Compound, Theory, Remark, Result
amorphous Ge₄₀Si₂₁Te₂₁Se₁₈, r²SCAN with HSE06's shift, "a learned potential made the glass; this method failed a lab check: Tauc gap, between like materials", calculated optical band gap (Tauc) 0.652 eV
amorphous Ge44S32Te24, r²SCAN+rVV10, a learned potential made the glass, mass density ρm 4.397 g/cm^3; modulus of elasticity 26.7 GPa; average coordination number 2.85; mean bond distance 2.472 Å; formation energy per atom (E_form) -0.0958 eV/atom
amorphous Ta₂O₅-Ga₂O₃-La₂O₃ (molar ratio 78:13:9), r²SCAN+rVV10, a learned potential made the glass, mass density ρm 7.248 g/cm^3; modulus of elasticity 84.4 GPa; avg. CN of cations 5.66; mean bond distance 2.015 Å; formation energy per atom (E_form) -2.99 eV/atom
amorphous C₅₂N₂₇Si₂₁ (3.079 g/cm3), r²SCAN+rVV10, a learned potential made the glass, modulus of elasticity 345 GPa; average coordination number 3.43; mean bond distance 1.618 Å; formation energy per atom (E_form) -0.0528 eV/atom; hydrostatic pressure P 11 GPa